{"compound": "InAlSb2 (11-20) surface", "space_group": "P3m1", "system": "4.5 Å thick film", "method": "optB88-vdW", "electron affinity [eV]": 3.79}
{"compound": "Al2PAs (11-20) surface", "space_group": "R3m", "system": "5.9 Å thick film", "method": "rSCAN", "electron affinity [eV]": 5.20}